{"compound": "Sc₃Ge₂", "space_group": "P4/mbm, No. 127", "method": "r2SCAN", "heat of formation [eV per atom]": -0.84}
{"compound": "Cs2MgTe2", "space_group": "Ibam", "method": "r2SCAN", "heat of formation [eV per atom]": -1.29}
{"compound": "GaAg₃Mg₂", "space_group": "Cmmm, No. 65", "method": "r2SCAN", "heat of formation [eV per atom]": -0.13}
{"compound": "BaTiAs₂O₈", "space_group": "C2/m, No. 12", "method": "r2SCAN+rVV10", "heat of formation [eV per atom]": -2.33}